DFT results

Ca6Sb2ON in Fm-3m, 121Sb Mössbauer spectrum by r2SCAN → chemical isomer shift of antimony with respect to InSb 1.93 mm/s, quadrupole coupling eQV_zz at the Sb site 0.00 mm/s
rock salt thulium arsenide in Fm-3m by r2SCAN → bulk modulus B0 87 GPa
MgZr2 in I4/mmm by r2SCAN → E_f 0.00 eV per atom
Ba3Mn2O9Pu in P-3m1 by r2SCAN+U → manganese site moment 3.02 μB, plutonium site moment 3.17 μB
Am2O7ScTa in Imma by r2SCAN → electron effective mass along [010] 7.8 m_0, electron effective mass along a 13 m_0, effective mass of electrons along the crystallographic c axis 33 m_0
CrFe8Sc3 in R3m by r2SCAN → volume 14.2 A^3/atom
Ga5RuSc6 in Cmmm by r2SCAN → number of 3d electrons per scandium atom in filled states 1.9, occupied Sc 3d band centre relative to EF -2.13 eV, number of 4d electrons per ruthenium atom in filled states 7.4, occupied Ru 4d band centre relative to EF -2.43 eV, number of 4s electrons per gallium atom in filled states 1.2, occupied Ga 4s band centre relative to EF -6.87 eV
Cl6In2TlV in P2_1/c by r2SCAN+U+rVV10 → principal EFG component Vzz at the Tl site -6.99 ×10²¹ V/m², asymmetry parameter of the electric field gradient at Tl 0.79, principal EFG component Vzz at the In site 2.99 ×10²¹ V/m², asymmetry parameter of the electric field gradient at In 0.37, magnitude of the In quadrupole coupling constant 55.7 MHz, position of the highest-frequency peak in the indium NQR spectrum 9.19 MHz
Cs2Ga2O7Sb2 in P-3m1 by r2SCAN shifted to the HSE06 gap → direct absorption onset at α = 1 μm⁻¹ 4.76 eV, calculated E_onset − Eg 0.10 eV, direct absorption onset at α = 10 μm⁻¹ 4.84 eV, direct optical absorption coefficient α at λ = 589 nm 0.00 per μm, ideal solar cell efficiency for a 0.5 μm thick absorber with direct absorption only 0.0 %
CoGe2Ho2 in C2/m by r2SCAN → bulk modulus B0 99 GPa
Au3Pd4Y in Pmma by r2SCAN → avg. Im ε_inter for λ from 800 to 2500 nm 33
Ni2Rh3 in C2/m by r2SCAN → E_f 0.03 eV per atom